## wurtzite-phase Al$_{0.67}$Sc$_{0.33}$N (0001) layer between two grounded Ti-terminated TiN (111) contacts, 8 cation planes thick, ordered alloy with zigzag chains of the rarer cation, rock-salt TiN strained to fit the film, single domain, with Mg in place of all the outermost cations at its top interface
LDA on r2SCAN+rVV10 geometries results
remark: not checked against measurements; the electrode is strained by up to 5.6%; an interface reacted
difference in average electron barrier height of the two interfaces (polarization up minus down): -0.75 eV
excess energy of the P↑ state over the P↓ state: 0.02 J m-2

## surface reaction Rh(CH$_2$CHCH$_2$)(CO)$_2$_ads → Rh(CH$_2$CHCH)(CO)$_2$_ads + H_ads on Rh(111) with 9.9 × 10¹⁴ cm⁻² of preadsorbed H, lateral cell area: 1.01 nm²
harmonic transition-state theory on r2SCAN+rVV10//rev-vdW-DF2 results
remark: the same calculation in rev-vdW-DF2 missed its lab check on clean surfaces' barriers; the barrier may be too high, as the path starts above the reactants' lowest state; the slab's lower magnetic state isn't used; may be too fast, as any rise to the separated fragments isn't counted
log10(k$_f$/s⁻¹) at 200 °C: 2.2
log10(k$_f$/s⁻¹) at 300 °C: 3.8
log10(k$_f$/s⁻¹) at 400 °C: 5.0
log₁₀ of the reaction probability per gas-surface collision at 300 °C, without blocking by the layer: 0.0

## TS2 of the aqueous Y(OH)F(H$_2$O)-OY(OH)$_2$(H$_2$O) + F⁻ reaction (Y–O cleavage, cluster model of Y$_2$O$_3$), 3 further explicit waters, etchant at 1 mol/L, a path on which the metal first binds the new group; at this point: Y-O breaks and H transfer
B3LYP-D4/C-PCM results
Y–O_LG distance (LG: leaving group): 2.627 Å
imaginary frequency magnitude: 718 1/cm

## GaAs (F-43m), As vacancy at the As core of the perfect 60° dislocation, Burgers vector 1/2⟨110⟩, line along ⟨110⟩, glide plane (111), core structure: glide set, with a 5/7 ring and a single period, one defect per 16.0 Å of line
DFT (r2SCAN) results
remark: this method missed its lab check in Si; includes the potential of a charged line, which depends on the cell
segregation energy from the bulk (charge state +1) to the dislocation core (charge state -1), Fermi level at mid-gap, sign chosen so that positive means attraction: 2.61 eV
binding energy to the dislocation in charge state +1 (positive = attractive): 2.37 eV
binding energy to the dislocation in charge state -1 (positive = attractive): 2.80 eV

## cubic germanium (Fd$\bar{3}$m), Ti interstitial at the perfect screw (0°) dislocation, Burgers vector 1/2⟨110⟩, line along ⟨110⟩, core structure: glide set, reconstructed with a double period, one defect per 16.1 Å of line
dielectric-dependent r2SCAN hybrid on r2SCAN geometries results
remark: the same calculation in r2SCAN missed its lab check in Si; the core shifts or is rebuilt, so it depends on the defects' spacing; an electronic state is unsure
E$_b$ to the dislocation, attraction positive, E$_F$ − E$_{VBM}$ = 48% of E$_g$, q = -1 at the core and +1 in the bulk: 1.14 eV

## the aqueous cleavage of the Si-N bond of Si(NH2)3-NH2 (a cluster model of silicon nitride) by HF, 4 further explicit waters, etchant at 1 mol/L, associative path
LC-ωPBE-D3(BJ)/SMD//B3LYP-D4 results
remark: this method missed its lab check
G(reactant complex) − G(separated reactants) at 25 °C: -8.1 kJ/mol
relative Gibbs energy of TS1 (Si-F formation, 25 °C, separated reactants taken as zero): 13.6 kJ/mol
G(adduct intermediate) − G(separated reactants) at 25 °C: -48.3 kJ/mol
ΔG of TS2 vs. separated reactants (Si–N cleavage, 25 °C): -24.7 kJ/mol
relative Gibbs energy of the post-reaction complex (25 °C, separated reactants as zero): -96.7 kJ/mol

## Ga3≡N• dangling bond near the Al$_2$O$_3$/GaN(0001) interface, 1.0 Å into the GaN from interface 2, the N face, (000-1), of GaN against Al2O3, total charge 0, reaction: N-H + H′2 → N-H′ + HH′
RPBE results
remark: one path at one site in one model; not checked against measurements
forward barrier height: 2.93 eV
reverse barrier: 2.93 eV
ΔE = E$_{final}$ − E$_{initial}$: 0.00 eV

## alpha-aluminium oxide (R$\bar{3}$c), N$_\text{O}$–Zr$_\text{Al}$, charge +1, spin 1/2, about C1 symmetry, nucleus: Al with 5 O at 1.81 to 2.03 Å and 1 N at 1.93 Å, 1.93 Å from the atom with the most spin
r2SCAN on HSE06 geometries results
remark: the isotropic part lacks core polarization
isotropic component of the aluminum-27 hyperfine interaction: -24.6 MHz
²⁷Al dipolar hyperfine coupling b (A$_∥$ = a$_{iso}$ + 2b): 1.09 MHz

## non-crystalline In–Ga–Zn oxide with [In]:[Ga]:[Zn] = 3:1:2, O atom (bonded to 1 In, 1 Ga and 2 Zn; 2.52 Å from the defect) at an O vacancy (charge +2; the missing O was bonded to 2 In and 1 Zn; nearest metals Zn at 2.2 Å, In at 2.6 Å, In at 2.6 Å, Zn at 2.9 Å and In at 3.1 Å)
LAK on r2SCAN geometries results
remark: such values missed their lab check; a learned potential made the glass
¹⁷O quadrupolar coupling constant C_Q: 3.56 MHz

## N on O's site with added H near the interface of amorphous SiO2 on amorphous InGaZnO4, 6.3 Å into the amorphous InGaZnO4 from interface 2
DFT (r2SCAN) results
remark: one site in one model; includes a wider rearrangement of the stack; an unsure charge correction; its depth differs with its charge; the passivant doesn't stay bonded at the defect; not checked against measurements
H binding energy at fixed charge state q = +5 (free-atom reference, positive = bound): 3.75 eV
H binding energy at fixed charge state q = +4 (free-atom reference, positive = bound): 3.54 eV
H binding energy with E$_F$ at the valence band edge of a-InGaZnO$_4$ (free-atom reference, positive = bound): 4.82 eV
binding energy of H relative to a free H atom (positive if bound), Fermi level at midgap of amorphous InGaZnO$_4$: 4.07 eV

## O-back-bonded Si dangling bond (two Si neighbours plus one O) near SiO$_2$ on Si(001), model 3, 0.7 Å into the Si from interface 2, total charge +1, reaction: Si-H + H in a bond of the channel → bare Si + H2
hybrid DFT (HSE06) results
remark: one path at one site in one model; the H2 is bound to the site; this method missed its lab check
forward barrier height: 1.10 eV
reverse barrier: 0.73 eV
ΔE = E$_{final}$ − E$_{initial}$: 0.38 eV

## GeS$_2$ (amorphous), one HCl molecule
transition-state theory on r2SCAN on r2SCAN+rVV10 geometries results
remark: not checked against measurements; a learned potential made the glass; for the intact gas, which may also react with the glass; may be too low, as a cell with no path isn't counted; uncertain by an order of magnitude or more; a real film may be far more permeable; in some cells the top is approximate, as no saddle converged
log₁₀[P/(mol m⁻¹ s⁻¹ Pa⁻¹)] for the dilute gas at 200 °C, 4-cell median: -22.3
log₁₀[P/(mol m⁻¹ s⁻¹ Pa⁻¹)] for the dilute gas at 400 °C, 4-cell median: -20.1

## a single Ta adatom at a close-packed step of Cu(100)
r2SCAN+rVV10 results
remark: this method missed its lab check on barriers; the adatom is metastable, as it's lower once it enters or rearranges the surface; functionals disagree on its spin
E$_d$ for hopping along the lower side of the step edge: 0.386 eV
hopping barrier for interlayer transport down the step, measured from the upper-edge site: 1.459 eV
step-edge exchange barrier for downward transport, referenced to the adatom at the upper edge: 0.256 eV

## H-covered 2×2 InN(0001) with adsorbed N adatoms, reaction CH3(g) + H* → CH4(g) (abstraction by a radical) at a surface N adatom, lateral cell area of 1.30 nm²
RPBE//r2SCAN+rVV10 results
remark: r2SCAN+rVV10 missed its lab check on barriers; a higher saddle may lie on the way; the barrier may be largely the molecule's release from another site
saddle-point energy relative to the separated reactants: 0.31 eV
reverse reaction barrier relative to the adsorbed product state: 0.41 eV

## aluminium nitride, S$_\text{N}$–V$_\text{N}$, charge -2, atom: S with 4 Al at 2.20 to 2.34 Å, part of the defect
DFT (r2SCAN) results
remark: leaves out electrons in basins with no nucleus
ground-state Bader charge of S: -1.74 e

## amorphous Ga-Zn oxide (Ga:Zn = 2:1), O atom (bonded to 3 Ga; 3.48 Å from the defect) at an O vacancy holding one H (charge +1; as H on metal; the missing O was bonded to 2 Ga and 1 Zn; nearest metals Ga at 1.6 Å, Zn at 2.4 Å, Ga at 2.4 Å, Ga at 3.1 Å and Ga at 3.1 Å)
LAK on r2SCAN geometries results
remark: such values missed their lab check; a learned potential made the glass
¹⁷O quadrupolar coupling constant C_Q: 5.21 MHz

## ferroelectric lithium metatantalate, vanadium-on-Ta substitution
DD-RSH-CAM results
remark: this charge state isn't settled
shortest V–O bond length, q = +4: 1.63 Å
vanadium displacement from the lattice site in the +4 charge state: 0.65 Å
shortest V–O bond length, q = +3: 1.66 Å
vanadium displacement from the lattice site in the +3 charge state: 0.61 Å
shortest V–O bond length, q = 0: 1.70 Å
vanadium displacement from the lattice site in the 0 charge state: 0.14 Å

## single adatom of Au at a step of type A (square microfacet) on Zr(0001)
transition-state theory on r2SCAN+rVV10 with PBEsol's prefactor results
remark: this method missed its lab check on barriers; the slab's magnetism may be an artefact
hop-over (roll-over) step-descent rate per path at 25 °C: 4000 s⁻¹
hop-over (roll-over) step-descent rate per path at 100 °C: 210000 s⁻¹
hop-over (roll-over) step-descent rate per path at 250 °C: 2e+07 s⁻¹
hop-over (roll-over) step-descent rate per path at 400 °C: 2.4e+08 s⁻¹

## (110) facet of NiF$_2$, reaction Ni* + 2 F* + C2H6(g) → Ni vacancy + NiF(C2H5)(g) + HF(g) at a top Ni atom (originally bonded to 5 F), A = 1.20 nm² per surface cell
RPBE//r2SCAN+rVV10 results
remark: r2SCAN+rVV10 missed its lab check on which materials etch; another spin state is close in energy
net reaction energy per atom removed: 3.58 eV

## reaction Si2Cl6* → SiCl2SiCl3* + Cl* on Si-terminated tetragonal MoSi2(112) precovered with 3.0 (Cp) per nm², lateral cell area: 1.65 nm²
rev-vdW-DF2 results
remark: this method missed its lab check on clean surfaces' barriers; the layer rearranges into a higher form than its reference, and a lower one may exist; the search may have missed a lower arrangement of the layer; the clean surface's cell may differ in width; the clean surface's value is doubtful; it binds differently on the clean surface
ΔE$_{TS}$ relative to the clean surface (gas-phase reference for both): 0.66 eV

## non-crystalline In–Ga–Zn oxide with [In]:[Ga]:[Zn] = 1:3:6, O atom (bonded to 1 Ga and 3 Zn; 3.14 Å from the defect) at interstitial H (charge -1; as H on metal; nearest metals Zn at 1.6 Å, Zn at 1.8 Å, Zn at 2.6 Å, Ga at 2.9 Å and Ga at 3.4 Å)
DFT (r2SCAN) results
remark: such values missed their lab check; a learned potential made the glass; usually not the lowest form at this charge; includes a lasting rearrangement of the glass
¹⁷O quadrupolar coupling constant C_Q: -2.92 MHz
quadrupole asymmetry parameter η: 0.88

## Mo at the coincidence interface of Cu(111) with N-terminated wurtzite AlN(000-1), one solute atom per 0.72 nm², matched at 13:9 surface cells, rotated by 13.9°, AlN strained by -2.2% and -2.2%
DFT (r2SCAN) results
remark: not checked against measurements; an idealized interface, with no sites tried inside the AlN; the cell's two interfaces act on each other across the thin layer; the fracture surfaces are metastable; the conductor would break within itself first; includes a transfer of charge that parted faces wouldn't have
surface segregation energy E$_{seg}$^surf relative to substitution in bulk Cu, solute on the AlN fracture surface (negative if bound): -3.87 eV

## a-In$_2$O$_3$, O atom (bonded to 4 In; 3.81 Å from the defect) at an O vacancy holding one H (charge +1; as H on metal; the missing O was bonded to 4 In; nearest metals In at 2.2 Å, In at 2.3 Å, In at 2.3 Å, In at 2.6 Å and In at 3.9 Å)
HSE06 on r2SCAN geometries results
remark: such values missed their lab check; a learned potential made the glass; the sign means little, as η is near 1
¹⁷O quadrupolar coupling constant C_Q: 2.91 MHz

## amorphous In-Ga-Zn oxide (In:Ga:Zn = 2:3:1), Zn atom (with a share of the trapped electrons; neighbours O at 1.92, 1.93 and 1.98 Å; nearest metal Ga at 2.32 Å; 4.32 Å from the defect) at interstitial H (charge -1; as a hydroxyl; nearest metals In at 2.6 Å, Ga at 2.8 Å, In at 2.9 Å, Ga at 3.0 Å and In at 3.1 Å)
LAK ΔSCF on r2SCAN geometries results
remark: not checked against measurements; a learned potential made the glass; metals trap two of the electrons, and in HSE06 such forms are almost never as stable as charge +1; includes a lasting rearrangement of the glass; without the cell's charged background, about 0.2 eV higher per unit of positive charge
Zn 2p core-level shift (CLS) from the mean Zn binding energy in the pristine film: -0.75 eV